Calculated properties

Formula; Space group; Functional; Mean atomic volume [Å³/atom]
TiAl2NiO6; R3; r²SCAN; 9.2
CuGe3; Cmce; r²SCAN; 16.9